Task: estimate the r²SCAN+rVV10 result for the reaction O-H* + HfCp2Me2 → O-Hf(C5H5)2Me* + CH4 (HfCp2Me2 = bis(cyclopentadienyl)dimethylhafnium) at a full inhibitor layer of butanethiol (bound by BuSH + OH* → C4H9S* + H2O; 3.3 per nm²) on amorphous HfO2 surface with an OH density of 6.7 nm⁻² (1.19 nm² of surface per supercell) (remark: a spectator ligand has slipped on or left its metal; a surface atom is drawn up, over an unknown barrier; an unconfirmed saddle; one patch of a glass that a learned potential made).
Answer: reacting H-C distance at the transition state 1.53 Å, reacting Hf-O distance at the transition state 2.25 Å, reacting O-H distance at the transition state 1.14 Å and reacting Hf-C distance at the transition state 2.47 Å

Task: estimate the r²SCAN+rVV10 result for the reaction [C2H2N3]H* + Ru(EtCp)2 → [C2H2N3]Ru(EtCp)* + EtCpH (Ru(EtCp)2 = bis(ethylcyclopentadienyl)ruthenium) at a full inhibitor layer of 1,2,4-triazole (bound by triazole → C2H3N3*; 3.8 per nm²) on clean (0001) surface of ruthenium (1.57 nm² of surface per supercell).
Answer: reacting H-C distance at the transition state 1.25 Å, reacting Ru-N distance at the transition state 1.98 Å, reacting N-H distance at the transition state 1.45 Å, shortest reacting Ru–C distance at the TS (of 5) 2.16 Å and longest reacting Ru–C bond distance in the transition-state structure, of 5 3.39 Å

Q: What does r²SCAN+rVV10 give for the reaction O-H* + Mo(MeCp)(CO)2(NO) → O-Mo(CO)2(NO)* + MeCpH (Mo(MeCp)(CO)2(NO) = dicarbonyl(methylcyclopentadienyl)(nitrosyl)molybdenum) at a full inhibitor layer of bis(dimethylamino)dimethylsilane (bound by SiMe2(NMe2)2 + H* → SiC4H12N* + C2H7N; 1.8 per nm²) on amorphous Al2O3 surface with an OH density of 7.2 nm⁻² (1.11 nm² of surface per supercell) (remark: an unconfirmed saddle; one patch of a glass that a learned potential made; the slab has a lower form)?
A: The reacting H-C distance at the transition state is 1.22 Å, the reacting Mo-O distance at the transition state is 2.10 Å, the reacting O-H distance at the transition state is 1.44 Å, the shortest reacting Mo–C distance at the TS (of 5) is 2.43 Å and the longest reacting Mo–C bond distance in the transition-state structure, of 5 is 3.04 Å.

Task: estimate the r²SCAN+rVV10 result for the reaction O-H* + Ru(tmm)(CO)3 → O-Ru(CO)3(tmm·H)* (Ru(tmm)(CO)3 = tricarbonyl(trimethylenemethane)ruthenium) at a full inhibitor layer of acetic acid (bound by AcOH + OH* → C2H3O2* + H2O; 3.8 per nm²), less one molecule per cell, on disordered RuO2 layer on Ru(0001), with 3.8 OH per nm² (a model of ruthenium's native oxide) (1.57 nm² cell) (remark: one patch of a glass that a learned potential made; other bonds change too; the reference layer relaxed to a lower form).
Answer: reacting H-C distance at the transition state 1.30 Å, reacting Ru-O distance at the transition state 3.22 Å, reacting O-H distance at the transition state 1.44 Å and reacting Ru-C distance at the transition state 2.42 Å

Task: estimate the r²SCAN+rVV10 result for the reaction O-H* + RuCp2 → O-Ru(C5H5)* + CpH (RuCp2 = bis(cyclopentadienyl)ruthenium) at a full inhibitor layer of butylphosphonic acid (bound by BuPO3H2 + OH* → PC4H10O3* + H2O; 3.4 per nm²), less one molecule per cell, on amorphous SiO2 with 4.1 OH per nm² (1.45 nm² cell) (remark: an unconfirmed saddle; one patch of a glass that a learned potential made; the slab has a lower form).
Answer: reacting H-C distance at the transition state 1.14 Å, reacting Ru-O distance at the transition state 2.98 Å, reacting O-H distance at the transition state 1.65 Å, shortest reacting Ru–C distance at the TS (of 5) 2.18 Å and longest reacting Ru–C bond distance in the transition-state structure, of 5 2.42 Å

Task: estimate the r²SCAN+rVV10 result for the reaction [C6H5N]H* + Ru(EtCp)2 → [C6H5N]Ru(EtCp)* + EtCpH (Ru(EtCp)2 = bis(ethylcyclopentadienyl)ruthenium) at a full inhibitor layer of aniline (bound by aniline → C6H6N* + ½ H2; 3.4 per nm²) on bare WC(0001), ending in W (0.88 nm² cell).
Answer: reacting H-C distance at the transition state 1.33 Å, reacting Ru-N distance at the transition state 2.11 Å, reacting N-H distance at the transition state 1.35 Å, shortest reacting Ru–C distance at the TS (of 5) 2.13 Å and longest reacting Ru–C bond distance in the transition-state structure, of 5 3.19 Å

Q: What does r²SCAN+rVV10 give for the reaction O-H* + Ru(tmm)(CO)3 → O-Ru(CO)3(tmm·H)* (Ru(tmm)(CO)3 = tricarbonyl(trimethylenemethane)ruthenium) at a full inhibitor layer of bis(dimethylamino)dimethylsilane (bound by SiMe2(NMe2)2 + H* → SiC4H12N* + C2H7N; 2.0 per nm²), less one molecule per cell, on amorphous TiO2 surface with an OH density of 4.1 nm⁻² (1.46 nm² of surface per supercell) (remark: one patch of a glass that a learned potential made)?
A: The reacting H-C distance at the transition state is 2.00 Å, the reacting Ru-O distance at the transition state is 2.68 Å, the reacting O-H distance at the transition state is 0.99 Å and the reacting Ru-C distance at the transition state is 3.14 Å.

Q: What does r²SCAN+rVV10 give for the reaction N-H* + Ru(tmm)(CO)3 → N-Ru(CO)3(tmm·H)* (Ru(tmm)(CO)3 = tricarbonyl(trimethylenemethane)ruthenium) at a full inhibitor layer of methanesulfonic acid (bound by MeSO3H + NH2* → CH3SO3* + NH3; 3.4 per nm²), less one molecule per cell, on amorphous Si3N4 with 4.3 NH2 and 4.3 NH per nm² (1.16 nm² cell) (remark: one patch of a glass that a learned potential made; the slab has a lower form)?
A: The reacting H-C distance at the transition state is 1.36 Å, the reacting Ru-N distance at the transition state is 2.27 Å, the reacting N-H distance at the transition state is 1.32 Å and the reacting Ru-C distance at the transition state is 3.26 Å.

Task: estimate the r²SCAN+rVV10 result for the reaction [C4H10O3P]H* + Hf(MeCp)2Me(OMe) → [C4H10O3P]Hf(MeCp)2(OMe)* + CH4 (Hf(MeCp)2Me(OMe) = methoxo(methyl)bis(methylcyclopentadienyl)hafnium) at a full inhibitor layer of butylphosphonic acid (bound by BuPO3H2 → PC4H10O3* + ½ H2; 5.4 per nm²), less one molecule per cell, on bare W(110) (1.48 nm² cell) (remark: the reference layer relaxed to a lower form).
Answer: reacting H-C distance at the transition state 1.38 Å, reacting Hf-O distance at the transition state 5.10 Å, reacting O-H distance at the transition state 1.25 Å and reacting Hf-C distance at the transition state 2.49 Å

Q: What does r²SCAN+rVV10 give for the reaction O-H* + Ru(tmm)(CO)3 → O-Ru(CO)3(tmm·H)* (Ru(tmm)(CO)3 = tricarbonyl(trimethylenemethane)ruthenium) at a full inhibitor layer of 3-hexyne (bound by hexyne + H* → C6H11*; 3.0 per nm²) on hydroxylated monoclinic ZrO2 (-111) surface with a bridging OH density of 4.5 nm⁻² (1.33 nm² of surface per supercell)?
A: The reacting H-C distance at the transition state is 1.40 Å, the reacting Ru-O distance at the transition state is 2.16 Å, the reacting O-H distance at the transition state is 1.20 Å and the reacting Ru-C distance at the transition state is 3.26 Å.